{"compound": "C2 La2 Pb3 Si1 W4", "space_group": "I4mm, #107", "method": "DFT (PBEsol)", "volume [Å³/atom]": 19.2}
{"compound": "Na4InI5", "space_group": "Immm", "method": "DFT (PBEsol)", "remark": "without LO-TO splitting", "highest zone-center phonon frequency [cm-1]": 156}
{"compound": "CdHgZn2Te4", "space_group": "Amm2", "method": "MVS", "mean electron effective mass [m_e]": 0.15}
{"compound": "Br1 Cl3 Sr4 Te2", "space_group": "Cm, #8", "method": "PET-OMat-S+D3(BJ) (machine-learned potential)", "volume [Å³/atom]": 32.3}
{"compound": "fluorite-type PtSn2", "space_group": "Fm-3m", "method": "r2SCAN meta-GGA", "lattice constant a [Å]": 6.484, "density [g/cm³]": 10.54, "mean distance to the nearest neighbour [Å]": 2.808, "experiment": "a = 6.43 Å (fluorite type (C1), 298 K)"}
{"compound": "h-BN", "system": "+4.5% [11-20]/[1-100] shear strain", "method": "HISS", "calculated band gap [eV]": 6.04, "experiment": "unstrained BN (hexagonal (α-BN), P63/mmc): band gap = 6.0 eV (approximate)"}
{"compound": "Ag1 Sc1 Ta1", "space_group": "P4/nmm, #129", "method": "DFT (PBEsol)", "phonon-limited resistivity at 300 K [μΩ cm]": 24.9}
{"compound": "S8 Sn1 Ta2 V1", "space_group": "Pmm2, #25", "method": "r2SCAN+D3(BJ)", "remark": "without LO-TO splitting", "highest zone-center phonon frequency [cm-1]": 397}
{"compound": "In3PSb2", "space_group": "P3m1", "method": "r2SCAN meta-GGA", "volume [Å³/atom]": 31.9}
{"compound": "Pt1 Y2 Zn1", "space_group": "Amm2, #38", "method": "HSE06 hybrid DFT", "formation energy [eV/atom]": -0.89}
{"compound": "Mg5SSeTe3", "space_group": "R3m", "method": "r2SCAN meta-GGA", "mean electron effective mass [m_e]": 0.24}
{"compound": "CaHg3F8", "space_group": "Pm-3m", "method": "DFT (PBEsol)", "bulk modulus [GPa]": 97}